Simulation summary

hybrid DFT (HSE06) run on BaGaF5 in P212121 finished: calculated minimum direct band gap = 8.54 eV, bandgap calculated with spin–orbit coupling (SOC) = 8.52 eV
PBEsol+DMFT at 600 K with a fixed double counting run on LaVGe3 in P63/mmc, double counting: fixed, bands: pbesol, kelvin: 600 finished: spectral weight on magnetic ions normalised to the total at the poorer edge of the DMFT energy gap, assigned 0 if there is no gap or a broad band sets it = 0.00 %
DFT (r2SCAN) run on HfWO4 (20-1) surface in C2/m finished: surface energy σ = 1.08 J/m2
a learned potential, quasi-harmonic to first order, on a structure that the potential relaxed and DFT didn't run on Be2TeSe in I-42d finished: orientationally averaged coefficient of linear thermal expansion α at 300 K from a machine-learned interatomic potential = 7.2 ppm/°C, mean linear thermal expansion coefficient from 300 to 1000 K predicted by a machine-learning potential = 8.9 ppm/°C, Grüneisen parameter γ at 300 K (MLIP) = 0.91, (∂P/∂T)_V at 300 K from a machine-learned interatomic potential = 1.55 MPa/K, a-axis CTE at 300 K (MLIP) = 7.1 ppm/°C, b-axis CTE at 300 K (ML potential) = 7.1 ppm/°C
G0W0@r²SCAN (with r²SCAN's spin-orbit coupling added) run on Y3GaO6 in Cmc21 finished: calculated min. direct gap (G0W0, incl. SOC) = 6.18 eV, lowest direct bandgap relative to the fundamental bandgap (one-shot GW with spin-orbit interaction) = 0.15 eV
r²SCAN+rVV10 run on cubic potassium hexachlorotellurate finished: incompressibility = 19 GPa
r²SCAN+rVV10 run on InAsS3 (310) surface in Cm finished: surface energy σ = 0.42 J/m2
DFT (r2SCAN) run on Ti4AlGe6Si in I-4m2 finished: formation energy from the elements = -0.46 eV/atom
hybrid DFT (HSE06) run on Ca5TeS4 in I4/mmm finished: calculated minimum direct band gap = 2.66 eV
DFT (r2SCAN) run on HfNb2C3 in P-3m1 finished: density ρ = 9.52 g/cm^3, ΔE vs. competing phases = -3 meV per atom, cohesive energy Ec = 7.81 eV/atom, DOS at the Fermi level = 0.26 per eV per atom
PBE0 run on AgAlSiO4 in P63 finished: formation energy from the elements = -2.41 eV/atom
DFT (r2SCAN) run on perovskite NdNiO3 (100) surface in Pnma finished: work function φ = 5.77 eV